Computed values

## orthorhombic In$_2$Zn$_2$Ca$_3$ in Cmmm, No. 65
r2SCAN meta-GGA results
formation energy: -0.43 eV atom⁻¹

## monoclinic AgNdP$_4$O$_{12}$ in P2$_1$/c, No. 14
r2SCAN meta-GGA results
formation energy: -2.45 eV atom⁻¹

## cubic KSbO$_3$ in Fd$\bar{3}$m, No. 227
r2SCAN meta-GGA results
formation energy: -1.77 eV atom⁻¹

## tetragonal Bi$_2$AuPd$_2$ in P4/mbm, No. 127
r2SCAN meta-GGA results
formation energy: -0.15 eV atom⁻¹

## trigonal CrSrCsCl$_6$ in P312, No. 149
r2SCAN+U+rVV10 results
formation energy: -2.05 eV atom⁻¹

## rhombohedral AgPd$_2$Fe in R$\bar{3}$m, No. 166
r2SCAN meta-GGA results
formation energy: -0.08 eV atom⁻¹

## Ba2Pt3NbO12 in C2
r2SCAN meta-GGA results
formation energy: -1.59 eV atom⁻¹

## trigonal AlGa$_6$La$_2$ in P$\bar{3}$m1, No. 164
r2SCAN meta-GGA results
formation energy: -0.58 eV atom⁻¹

## cubic Co$_4$Tb$_3$Ge$_{13}$ in Pm$\bar{3}$n, No. 223
r2SCAN meta-GGA results
formation energy: -0.33 eV atom⁻¹

## Ru2SeS3 in P21
r2SCAN meta-GGA results
formation energy: -0.63 eV atom⁻¹

## monoclinic CuBaBSe$_3$ in C2/m, No. 12
r2SCAN+rVV10 results
formation energy: -0.88 eV atom⁻¹

## orthorhombic Ga$_2$CoSc in Cmcm, No. 63
r2SCAN meta-GGA results
formation energy: -0.50 eV atom⁻¹